Simulation summary

| Crystal | Symmetry | Method | Remark | Result |
|---|---|---|---|---|
| intermetallic LaYCdZn | P4mm | LAK | - | electronic density of states near the Fermi level (within about 0.2 eV) 1.020 states/eV per atom; average electron speed at the Fermi level 2.240 10⁵ m/s |
| cesium strontium tin chloride (Cs2SrSnCl6) | Fm-3m | PET-MAD-S 1.6 (machine-learned potential) | without LO-TO splitting | highest-frequency Γ mode without LO–TO splitting 262 cm⁻¹ |
| BiNaSSe | R3m | SCAN+rVV10 | doubtful | reciprocal of the direction-averaged inverse hole effective mass 1.259 m_0 |
| Ti3CN2 | Cm | r2SCAN | doubtful | electron-phonon coupling strength λ 1.408; electron mean free path at room temperature 1.053 nm |